Relaxed structures from a DFT study of P on C's site at the C core of the Frank partial of vacancy type in SiC (P63mc)

They can include metastable forms and reference structures, such as a clean host or a free molecule. Learned potentials proposed many of the starting structures, and made any amorphous part.

The defect in the dipole's cell (C359PSi360, net moment 1 μB), relaxed in r2SCAN:
720
Lattice="15.9459 -19.0004 0.0069 16.0182 19.0004 0.1043 0 0 12.3107" pbc="T T T"
C 15.936 -9.074 0.031
Si 19.473 -8.433 0.048
C 14.197 -6.489 0.048
C 21.252 -8.996 0.051
C 19.481 -6.547 0.068
Si 15.985 -5.931 0.065
Si 21.236 -5.862 0.072
C 16.032 -4.06 0.097
C 21.253 -3.999 0.089
C 10.717 -3.727 0.055
Si 17.799 -3.436 0.101
Si 12.559 -3.344 0.095
C 17.874 -1.565 0.134
Si 16.139 -0.935 0.147
Si 21.357 -0.905 0.132
C 8.999 2.93 0.088
C 19.491 3.421 0.138
Si 10.755 3.782 0.14
Si 21.254 3.979 0.129
Si 16.037 4.058 0.141
C 10.695 5.625 0.109
Si 7.116 5.753 0.064
C 21.277 5.846 0.1
C 16.011 5.931 0.115
Si 12.466 6.388 0.113
Si 17.774 6.569 0.107
C 7.128 7.657 0.065
C 12.47 8.261 0.094
C 17.768 8.462 0.087
Si 10.661 8.69 0.085
Si 15.993 9.079 0.088
C 10.662 10.568 0.066
C 12.706 -1.514 0.168
Si 11.01 -0.874 0.199
C 16.123 0.93 0.174
C 21.26 0.918 0.243
Si 9.286 1.141 0.21
Si 19.537 1.548 0.186
Si 14.395 1.552 0.193
C 14.294 3.412 0.153
C 11.071 0.92 0.267
Si 6.263 0.237 1.222
C 4.446 -0.365 1.345
C 8.004 -3.321 1.418
Si 4.434 -2.323 1.422
Si 0.777 0.323 1.436
C 25.276 0.463 1.425
C 16.781 -16.754 1.477
C 18.618 -14.201 1.523
C 13.235 -14.037 1.509
Si 15.03 -13.489 1.519
Si 20.403 -13.517 1.549
C 15.044 -11.57 1.546
C 9.732 -11.1 1.523
Si 13.286 -10.825 1.54
C 7.944 -8.391 1.504
Si 11.515 -8.154 1.541
C 6.161 -5.682 1.481
Si 7.966 -5.242 1.466
C 2.615 -2.909 1.45
Si 27.185 0.528 1.52
C 6.346 2.278 1.484
Si 2.657 2.878 1.474
C 20.402 -11.589 1.574
Si 18.607 -10.996 1.563
C 18.599 -9.097 1.581
C 13.267 -8.931 1.556
C 23.924 -8.744 1.601
Si 16.83 -8.457 1.577
Si 22.118 -8.302 1.595
C 16.845 -6.568 1.601
C 22.117 -6.436 1.608
C 11.521 -6.27 1.558
Si 18.612 -5.935 1.61
Si 13.342 -5.836 1.59
Si 23.865 -5.704 1.602
C 18.647 -4.064 1.634
C 13.399 -3.984 1.633
C 23.843 -3.888 1.601
Si 15.188 -3.419 1.642
Si 20.399 -3.401 1.634
Si 9.846 -3.086 1.605
Si 25.492 -2.963 1.597
C 29.107 -2.933 1.578
Si 24.224 -1.085 1.56
C 30.892 -0.307 1.554
C 27.37 2.521 1.577
Si 29.185 3.024 1.587
Si 8.046 3.31 1.632
Si 23.881 3.79 1.586
C 8.031 5.217 1.617
C 23.934 5.643 1.598
C 18.641 5.93 1.649
Si 25.755 5.997 1.61
Si 9.781 6.109 1.643
Si 20.419 6.501 1.637
C 9.797 7.988 1.626
Si 7.982 8.382 1.605
C 15.124 8.425 1.631
C 20.417 8.387 1.62
Si 23.994 8.714 1.613
Si 13.332 8.949 1.629
Si 18.656 9.071 1.622
C 13.318 10.846 1.609
C 18.638 10.971 1.606
Si 11.509 11.306 1.604
Si 22.2 11.404 1.604
Si 16.855 11.63 1.605
C 11.493 13.219 1.593
C 16.835 13.553 1.587
Si 13.213 14.093 1.587
Si 18.629 14.165 1.58
Si 14.965 16.755 1.565
C 15.279 -1.554 1.685
C 20.49 -1.544 1.666
Si 13.558 -0.916 1.713
Si 18.736 -0.934 1.676
C 13.565 0.927 1.744
C 18.688 0.928 1.719
Si 16.96 1.562 1.71
C 11.677 3.332 1.697
C 16.895 3.439 1.682
C 22.095 3.356 1.671
Si 13.418 3.997 1.687
Si 18.646 4.052 1.674
C 13.373 5.846 1.657
Si 15.131 6.54 1.651
C 10.061 -1.274 1.778
Si 11.836 1.522 1.796
Si 22.181 1.499 1.812
P 8.698 -0.111 2.03
C 7.077 -0.628 2.678
Si 7.124 -2.584 2.918
Si 3.538 0.304 2.93
Si 24.468 1.267 2.924
C 14.042 -16.692 3.017
Si 15.868 -16.099 3.022
Si 8.846 -7.86 3.044
C 8.832 -5.956 3.024
Si 5.292 -4.977 3.013
C 5.308 -3.042 2.975
C 1.707 -0.328 2.966
C 3.582 2.235 3.005
Si 5.394 2.911 3.031
C 15.915 -14.173 3.053
Si 17.71 -13.556 3.066
Si 12.382 -13.3 3.052
C 17.718 -11.637 3.095
C 12.386 -11.384 3.075
Si 15.942 -10.97 3.09
Si 21.263 -10.882 3.121
Si 10.637 -10.575 3.065
C 15.937 -9.074 3.109
C 21.252 -8.996 3.129
C 10.601 -8.68 3.074
Si 14.179 -8.368 3.102
Si 19.473 -8.433 3.125
Si 24.798 -8.034 3.142
C 14.197 -6.489 3.127
C 19.481 -6.547 3.146
C 24.799 -6.166 3.14
Si 15.985 -5.931 3.143
Si 21.237 -5.862 3.149
Si 10.665 -5.592 3.103
Si 26.518 -5.258 3.139
Si 22.992 -3.309 3.14
C 26.491 -3.332 3.134
Si 28.155 -2.326 3.114
C 23.154 -1.418 3.123
C 28.069 -0.27 3.074
Si 29.955 0.354 3.093
C 24.704 3.096 3.108
Si 26.542 3.32 3.124
C 5.383 4.87 3.08
C 26.604 5.248 3.146
Si 7.115 5.753 3.142
Si 23.077 6.321 3.145
C 7.127 7.656 3.14
C 10.663 10.568 3.144
C 21.301 10.841 3.145
C 15.972 10.981 3.148
Si 14.173 11.556 3.145
Si 19.531 11.574 3.143
C 14.144 13.495 3.129
C 19.513 13.491 3.124
Si 15.922 14.186 3.124
C 15.897 16.115 3.106
Si 17.715 16.746 3.093
C 16.032 -4.06 3.175
C 21.253 -3.999 3.166
C 10.715 -3.729 3.155
Si 17.799 -3.437 3.179
Si 12.557 -3.345 3.18
C 17.874 -1.565 3.212
Si 16.139 -0.935 3.225
Si 21.357 -0.905 3.209
C 9.005 2.915 3.215
C 14.294 3.411 3.23
C 19.491 3.421 3.216
Si 10.751 3.777 3.232
Si 21.254 3.979 3.207
Si 16.037 4.058 3.218
C 10.695 5.622 3.192
C 21.277 5.846 3.178
C 16.011 5.931 3.193
Si 12.466 6.387 3.192
Si 17.775 6.569 3.185
C 23.077 8.2 3.15
C 12.47 8.261 3.172
C 17.768 8.462 3.166
Si 10.661 8.69 3.163
Si 21.321 8.947 3.156
Si 15.993 9.079 3.166
C 12.702 -1.516 3.261
Si 11.006 -0.872 3.332
C 16.123 0.93 3.251
C 21.26 0.918 3.32
Si 19.537 1.548 3.263
Si 14.396 1.552 3.272
C 11.069 0.919 3.374
Si 9.285 1.138 3.658
Si 6.291 0.22 4.339
C 4.462 -0.367 4.44
Si 7.965 -5.24 4.546
C 7.987 -3.324 4.49
C 2.615 -2.909 4.531
Si 4.434 -2.323 4.507
Si 0.777 0.323 4.517
C 25.276 0.463 4.502
C 16.781 -16.754 4.556
C 18.617 -14.201 4.601
C 13.235 -14.037 4.586
Si 15.03 -13.489 4.597
Si 20.403 -13.516 4.627
C 15.044 -11.57 4.623
C 9.731 -11.101 4.601
Si 18.607 -10.995 4.64
Si 13.286 -10.825 4.618
C 13.267 -8.932 4.634
C 7.944 -8.391 4.582
Si 11.516 -8.155 4.62
C 11.523 -6.273 4.639
C 6.159 -5.683 4.558
Si 24.225 -1.085 4.638
C 30.892 -0.307 4.633
Si 27.186 0.528 4.597
C 6.343 2.281 4.556
Si 2.656 2.878 4.554
Si 14.965 16.755 4.644
C 20.402 -11.588 4.652
C 18.599 -9.097 4.658
C 23.924 -8.744 4.679
Si 16.83 -8.457 4.654
Si 22.117 -8.301 4.673
C 16.845 -6.568 4.678
C 22.117 -6.436 4.686
Si 18.612 -5.935 4.687
Si 13.343 -5.837 4.669
Si 23.865 -5.704 4.68
C 18.647 -4.064 4.712
C 13.401 -3.986 4.713
C 23.843 -3.888 4.679
Si 15.189 -3.42 4.721
Si 20.4 -3.401 4.711
Si 9.811 -3.022 4.687
Si 25.492 -2.963 4.675
C 29.108 -2.933 4.656
C 20.491 -1.544 4.744
C 27.37 2.521 4.655
Si 29.185 3.025 4.665
Si 8.026 3.338 4.722
C 22.095 3.356 4.748
Si 23.881 3.79 4.663
C 8.023 5.234 4.7
C 23.934 5.643 4.675
C 13.374 5.846 4.735
C 18.641 5.93 4.727
Si 25.755 5.997 4.688
Si 9.778 6.11 4.724
Si 15.131 6.54 4.729
Si 20.419 6.501 4.715
C 9.797 7.988 4.705
Si 7.981 8.381 4.683
C 15.123 8.425 4.709
C 20.417 8.387 4.699
Si 23.994 8.715 4.691
Si 13.331 8.948 4.707
Si 18.656 9.071 4.702
C 13.318 10.845 4.687
C 18.638 10.971 4.687
Si 11.509 11.306 4.682
Si 22.199 11.404 4.683
Si 16.855 11.63 4.684
C 11.493 13.219 4.671
C 16.835 13.552 4.667
Si 13.213 14.093 4.666
Si 18.629 14.164 4.66
C 15.284 -1.556 4.765
Si 13.565 -0.918 4.798
Si 18.736 -0.935 4.754
C 13.582 0.925 4.826
C 18.688 0.928 4.796
Si 16.961 1.562 4.788
C 11.686 3.326 4.779
C 16.895 3.439 4.759
Si 13.42 3.997 4.767
Si 18.646 4.052 4.752
C 9.945 -1.181 4.877
Si 11.859 1.515 4.889
Si 22.182 1.499 4.889
C 8.766 -0.074 5.171
C 7.273 -0.553 5.696
Si 7.17 -2.516 5.988
C 1.709 -0.327 6.045
Si 3.544 0.303 6.011
Si 24.468 1.268 6.002
C 14.042 -16.692 6.095
Si 15.868 -16.098 6.101
C 15.914 -14.173 6.131
Si 17.71 -13.556 6.144
Si 12.382 -13.3 6.13
Si 10.637 -10.575 6.143
Si 8.847 -7.857 6.121
C 8.832 -5.953 6.1
Si 5.307 -4.956 6.09
C 5.339 -3.007 6.052
C 3.582 2.235 6.083
Si 5.395 2.91 6.109
C 17.718 -11.637 6.173
C 12.385 -11.384 6.152
Si 15.942 -10.97 6.167
Si 21.262 -10.88 6.2
C 15.937 -9.074 6.187
C 21.251 -8.995 6.207
C 10.6 -8.68 6.152
Si 14.18 -8.368 6.18
Si 19.473 -8.432 6.203
Si 24.798 -8.034 6.219
C 14.198 -6.49 6.205
C 19.481 -6.546 6.223
C 24.799 -6.166 6.218
Si 15.985 -5.931 6.221
Si 21.236 -5.861 6.227
Si 10.662 -5.578 6.174
Si 26.519 -5.258 6.217
C 21.253 -3.999 6.244
C 10.707 -3.709 6.22
Si 22.992 -3.309 6.218
C 26.491 -3.332 6.212
Si 28.156 -2.326 6.192
C 23.154 -1.418 6.2
C 28.069 -0.27 6.152
Si 29.955 0.354 6.172
C 24.704 3.096 6.185
Si 26.543 3.32 6.201
C 5.382 4.872 6.158
C 26.604 5.248 6.224
Si 7.111 5.76 6.224
Si 23.077 6.321 6.223
C 7.125 7.661 6.221
C 23.077 8.2 6.228
C 12.468 8.257 6.249
C 17.768 8.462 6.244
Si 10.661 8.69 6.241
Si 21.322 8.948 6.235
Si 15.993 9.079 6.244
C 10.663 10.568 6.222
C 21.302 10.842 6.224
C 15.972 10.982 6.227
Si 14.173 11.556 6.223
Si 19.536 11.58 6.221
C 14.144 13.495 6.207
C 19.524 13.503 6.201
Si 15.923 14.187 6.203
C 15.898 16.116 6.185
Si 17.716 16.747 6.173
C 16.033 -4.061 6.254
Si 17.8 -3.437 6.257
Si 12.551 -3.339 6.254
C 17.876 -1.565 6.29
C 12.692 -1.512 6.333
Si 16.142 -0.935 6.304
Si 21.358 -0.905 6.287
C 16.128 0.93 6.331
Si 19.538 1.548 6.341
C 8.99 2.865 6.273
C 14.297 3.412 6.309
C 19.492 3.421 6.293
Si 10.739 3.754 6.305
Si 21.254 3.979 6.284
Si 16.039 4.058 6.297
C 10.689 5.609 6.267
C 21.277 5.846 6.256
C 16.012 5.931 6.271
Si 12.462 6.382 6.269
Si 17.775 6.569 6.264
Si 10.985 -0.871 6.387
C 11.048 0.92 6.442
C 21.261 0.918 6.397
Si 14.402 1.553 6.354
Si 9.229 1.025 6.585
Si 6.343 0.234 7.387
C 4.486 -0.358 7.509
C 16.781 -16.753 7.633
C 6.163 -5.677 7.636
Si 7.968 -5.231 7.621
C 7.996 -3.319 7.565
C 2.624 -2.903 7.607
Si 4.448 -2.309 7.581
Si 0.779 0.323 7.594
C 25.276 0.463 7.58
C 6.347 2.288 7.636
Si 2.657 2.879 7.631
C 18.617 -14.2 7.679
C 13.235 -14.037 7.664
Si 15.03 -13.489 7.674
Si 20.401 -13.516 7.704
C 15.043 -11.57 7.701
C 20.401 -11.587 7.729
C 9.731 -11.101 7.678
Si 18.606 -10.995 7.718
Si 13.286 -10.824 7.695
C 18.599 -9.096 7.736
C 13.266 -8.93 7.711
Si 16.83 -8.457 7.732
C 7.944 -8.389 7.66
Si 11.514 -8.151 7.696
C 11.52 -6.266 7.712
Si 13.342 -5.835 7.745
C 29.108 -2.932 7.734
Si 24.224 -1.085 7.715
C 30.893 -0.306 7.711
Si 27.185 0.528 7.675
C 27.37 2.521 7.733
Si 29.185 3.025 7.742
Si 23.881 3.79 7.741
C 11.494 13.219 7.749
C 16.839 13.555 7.744
Si 13.213 14.093 7.743
Si 18.634 14.17 7.737
Si 14.966 16.756 7.722
C 23.924 -8.743 7.757
Si 22.117 -8.301 7.751
C 16.846 -6.568 7.756
C 22.117 -6.436 7.763
Si 18.612 -5.935 7.765
Si 23.865 -5.704 7.758
C 18.648 -4.064 7.79
C 13.399 -3.984 7.788
C 23.843 -3.888 7.757
Si 15.187 -3.419 7.797
Si 20.4 -3.401 7.789
Si 9.816 -3.015 7.763
Si 25.492 -2.963 7.753
C 15.28 -1.554 7.84
C 20.492 -1.544 7.821
Si 18.738 -0.935 7.831
Si 8.032 3.318 7.782
C 16.897 3.439 7.837
C 22.094 3.355 7.826
Si 13.417 3.995 7.843
Si 18.648 4.053 7.83
C 8.027 5.224 7.77
C 23.934 5.643 7.753
C 13.373 5.844 7.812
C 18.642 5.931 7.805
Si 25.754 5.997 7.766
Si 9.777 6.106 7.797
Si 15.13 6.539 7.806
Si 20.42 6.501 7.793
C 9.797 7.986 7.781
Si 7.982 8.384 7.76
C 15.123 8.425 7.787
C 20.417 8.387 7.776
Si 23.994 8.716 7.768
Si 13.33 8.947 7.784
Si 18.656 9.073 7.779
C 13.318 10.844 7.765
C 18.64 10.974 7.763
Si 11.509 11.306 7.759
Si 22.201 11.409 7.76
Si 16.857 11.633 7.761
Si 13.558 -0.915 7.868
C 13.572 0.927 7.899
C 18.691 0.928 7.874
Si 16.965 1.562 7.866
C 11.683 3.324 7.853
C 9.949 -1.18 7.952
Si 11.839 1.511 7.952
Si 22.181 1.499 7.967
C 8.759 -0.076 8.2
C 7.277 -0.56 8.766
C 5.343 -3.004 9.129
Si 7.175 -2.515 9.058
C 1.716 -0.325 9.12
Si 3.558 0.306 9.081
Si 24.468 1.267 9.079
C 14.042 -16.691 9.172
Si 15.868 -16.098 9.178
C 15.914 -14.172 9.208
Si 17.71 -13.555 9.221
Si 12.382 -13.299 9.207
C 12.385 -11.383 9.23
Si 15.942 -10.97 9.245
Si 10.637 -10.574 9.22
C 10.6 -8.68 9.228
Si 8.847 -7.856 9.198
C 8.833 -5.952 9.176
Si 10.663 -5.577 9.25
Si 5.309 -4.953 9.167
C 28.068 -0.27 9.229
Si 29.954 0.355 9.248
C 3.585 2.238 9.161
Si 5.398 2.913 9.183
C 5.382 4.874 9.235
Si 17.721 16.75 9.248
C 17.718 -11.637 9.25
Si 21.262 -10.88 9.276
C 15.937 -9.074 9.264
C 21.251 -8.994 9.284
Si 14.179 -8.368 9.257
Si 19.473 -8.432 9.281
Si 24.798 -8.034 9.297
C 14.198 -6.489 9.281
C 19.481 -6.546 9.301
C 24.799 -6.166 9.296
Si 15.985 -5.931 9.297
Si 21.236 -5.861 9.305
Si 26.518 -5.257 9.294
C 16.033 -4.061 9.329
C 21.253 -3.999 9.322
C 10.71 -3.708 9.297
Si 17.799 -3.437 9.333
Si 12.553 -3.339 9.33
Si 22.992 -3.309 9.296
C 26.491 -3.332 9.289
Si 28.155 -2.326 9.27
C 23.155 -1.418 9.279
C 8.989 2.871 9.342
C 24.704 3.096 9.263
Si 26.542 3.32 9.279
C 26.604 5.248 9.302
C 10.69 5.611 9.344
Si 7.112 5.761 9.293
C 21.278 5.846 9.333
C 16.012 5.932 9.348
Si 23.077 6.321 9.3
Si 12.462 6.382 9.346
Si 17.775 6.57 9.34
C 7.126 7.662 9.294
C 23.077 8.201 9.305
C 12.468 8.258 9.327
C 17.768 8.463 9.321
Si 10.661 8.69 9.317
Si 21.322 8.949 9.312
Si 15.993 9.08 9.321
C 10.662 10.568 9.299
C 21.303 10.844 9.301
C 15.973 10.982 9.303
Si 14.173 11.557 9.3
Si 19.537 11.582 9.298
C 14.145 13.496 9.284
C 19.527 13.505 9.279
Si 15.925 14.189 9.28
C 15.901 16.117 9.262
C 17.876 -1.565 9.366
C 12.694 -1.511 9.408
Si 16.142 -0.935 9.378
Si 21.358 -0.906 9.365
C 16.128 0.93 9.405
Si 19.538 1.548 9.42
Si 14.402 1.553 9.423
C 14.298 3.412 9.384
C 19.492 3.421 9.371
Si 10.739 3.756 9.377
Si 21.254 3.979 9.362
Si 16.039 4.059 9.373
Si 10.987 -0.871 9.456
C 11.045 0.92 9.514
C 21.261 0.918 9.476
Si 9.225 1.032 9.599
Si 6.347 0.232 10.457
C 7.999 -3.322 10.642
C 4.489 -0.357 10.587
C 16.782 -16.753 10.71
C 13.235 -14.037 10.742
C 7.944 -8.39 10.737
C 6.164 -5.677 10.713
Si 7.97 -5.234 10.697
C 2.625 -2.902 10.685
Si 4.451 -2.308 10.657
Si 0.777 0.324 10.667
C 25.276 0.463 10.658
C 6.352 2.292 10.714
Si 2.658 2.88 10.707
C 18.618 -14.2 10.756
Si 15.03 -13.489 10.752
Si 20.403 -13.515 10.781
C 15.044 -11.57 10.779
C 20.402 -11.588 10.808
C 9.732 -11.1 10.756
Si 18.607 -10.995 10.796
Si 13.286 -10.825 10.773
C 18.599 -9.097 10.814
C 13.267 -8.931 10.789
C 23.924 -8.744 10.835
Si 16.83 -8.457 10.81
Si 22.117 -8.301 10.828
Si 11.515 -8.154 10.772
C 16.845 -6.568 10.834
C 22.117 -6.436 10.841
C 11.523 -6.271 10.786
Si 18.612 -5.935 10.843
Si 13.343 -5.836 10.821
Si 23.865 -5.704 10.835
C 23.843 -3.888 10.835
Si 9.818 -3.018 10.837
Si 25.492 -2.963 10.831
C 29.108 -2.932 10.811
Si 24.225 -1.085 10.793
C 30.892 -0.306 10.786
Si 27.185 0.528 10.753
C 27.37 2.521 10.81
Si 29.185 3.025 10.82
Si 8.028 3.342 10.838
Si 23.881 3.79 10.819
C 8.025 5.237 10.841
C 23.934 5.643 10.831
Si 25.755 5.997 10.843
Si 7.981 8.382 10.837
Si 23.994 8.716 10.845
C 13.318 10.845 10.842
C 18.64 10.974 10.84
Si 11.509 11.306 10.836
Si 22.201 11.408 10.837
Si 16.857 11.633 10.838
C 11.494 13.219 10.826
C 16.839 13.555 10.821
Si 13.213 14.093 10.82
Si 18.635 14.171 10.814
Si 14.966 16.756 10.798
C 18.647 -4.064 10.867
C 13.401 -3.985 10.863
Si 15.189 -3.42 10.873
Si 20.399 -3.401 10.867
C 15.285 -1.555 10.915
C 20.491 -1.544 10.899
Si 13.566 -0.917 10.938
Si 18.736 -0.935 10.909
Si 16.961 1.562 10.944
C 11.687 3.328 10.927
C 16.895 3.439 10.915
C 22.095 3.356 10.904
Si 13.421 3.998 10.918
Si 18.646 4.052 10.907
C 13.375 5.847 10.889
C 18.642 5.93 10.882
Si 9.779 6.112 10.871
Si 15.131 6.54 10.883
Si 20.419 6.501 10.87
C 9.797 7.989 10.858
C 15.123 8.425 10.864
C 20.417 8.387 10.853
Si 13.331 8.948 10.861
Si 18.656 9.073 10.856
C 9.951 -1.178 11.026
C 13.581 0.926 10.97
C 18.688 0.928 10.952
Si 11.857 1.517 11.011
Si 22.182 1.499 11.046
C 8.76 -0.071 11.239
C 7.287 -0.564 11.843
Si 7.178 -2.525 12.133
Si 3.537 0.306 12.149
C 14.042 -16.692 12.25
Si 5.309 -4.957 12.244
C 5.343 -3.005 12.209
C 1.706 -0.326 12.193
Si 24.468 1.268 12.157
C 3.584 2.237 12.237
Si 15.868 -16.098 12.255
C 15.915 -14.173 12.286
Si 17.71 -13.556 12.299
Si 12.382 -13.3 12.285
C 17.718 -11.637 12.328
C 12.386 -11.384 12.307
Si 15.942 -10.97 12.323
Si 10.637 -10.575 12.297
C 10.601 -8.679 12.306
Si 14.179 -8.368 12.334
Si 8.847 -7.859 12.276
C 8.833 -5.955 12.254
Si 10.666 -5.59 12.322
Si 28.155 -2.326 12.347
C 28.069 -0.27 12.306
Si 29.955 0.354 12.326
Si 5.398 2.912 12.258
C 24.704 3.096 12.341
C 5.384 4.871 12.314
C 15.898 16.116 12.338
Si 17.716 16.748 12.323
Si 21.264 -10.882 12.355
Si 24.798 -8.034 12.375
C 24.799 -6.166 12.374
Si 26.518 -5.258 12.372
Si 22.992 -3.309 12.373
C 26.491 -3.332 12.367
C 23.154 -1.418 12.356
Si 26.543 3.32 12.357
C 26.605 5.248 12.379
Si 23.077 6.321 12.378
C 23.077 8.2 12.383
Si 21.322 8.948 12.389
C 21.302 10.842 12.377
C 15.972 10.982 12.38
Si 14.173 11.556 12.377
Si 19.536 11.58 12.376
C 14.144 13.496 12.361
C 19.525 13.504 12.357
Si 15.923 14.187 12.356
